Bi2Cs3I6Cl3 (No. 164) (at the r2SCAN+rVV10 geometry) was studied in HSE06 with spin-orbit coupling, where its calculated energy gap equals 1.88 eV. When it is measured, the optical gap is 2.07 eV.